Computed values

| formula | symmetry | method | magnetization M [μB/atom] |
|---|---|---|---|
| Mg3AlP3 (magnesium aluminum phosphide) | P2/m | r2SCAN | 0.00 |